DFT results

## Tm3Pd4Ge4 (Immm, no. 71)
PBE results
formation energy: -0.89 eV per atom

## Fe3GeN (I4/mcm, no. 140)
r2SCAN results
formation energy: 0.02 eV per atom

## Sr2NbN3 (Cmc2_1, no. 36)
r2SCAN results
formation energy: -1.29 eV per atom

## ScNi2Zn3 (P6/mmm, no. 191)
r2SCAN results
formation energy: -0.35 eV per atom

## GaV2O4 (I4_1/amd, no. 141)
r2SCAN+U results
formation energy: -2.37 eV per atom

## CsPbCl3 (Imma, no. 74)
r2SCAN+rVV10 results
formation energy: -1.82 eV per atom

## Li4RhAlGe2 (P-4m2, no. 115)
r2SCAN results
formation energy: -0.42 eV per atom

## RbLiLu2O4 (Amm2, no. 38)
r2SCANh results
formation energy: -2.98 eV per atom

## CsNiO2 (C2/m, no. 12)
r2SCAN+U results
formation energy: -1.23 eV per atom

## V2SbTe (Pmm2, no. 25)
PBEsol results
formation energy: -0.11 eV per atom

## Na4SiSe3S (P2_1, no. 4)
PBE results
formation energy: -0.99 eV per atom

## Fr2KYCl6 (C2/m, no. 12)
r2SCAN0 results
formation energy: -2.51 eV per atom

## Y2BiSb (R-3m, no. 166)
r2SCAN results
formation energy: -1.26 eV per atom

## K2Hg5 (P4/mbm, no. 127)
r2SCAN results
formation energy: -0.18 eV per atom

## CsTl2LuF6 (P2_1/c, no. 14)
PBE results
formation energy: -2.87 eV per atom

## BaCd2Sn2 (I4/mmm, no. 139)
r2SCAN results
formation energy: -0.47 eV per atom